First-principles data

compound  space group  case  functional  remark  result
Nb4ZnAlC2  P-6m2  neutral Nb vacancy (site 1 of 2), 32-atom cell, from the pure elements  DFT (LDA)  doubtful: it includes the strain energy of another functional's geometry  defect formation enthalpy ΔHf 4.4 eV
GeGaSbSe  No. 156  -  rVV10  doubtful: it relaxed to a cell whose proportions differ from the given one's by over 8%  bulk modulus K 33 GPa
Sn7GeTe8  No. 8  -  DFT-HSE06  -  calculated band gap 0.3 eV
Sc6Te3SeS2  No. 12  -  HSE12s  -  density of states within about 0.4 eV of the Fermi energy 0.365 states/eV per atom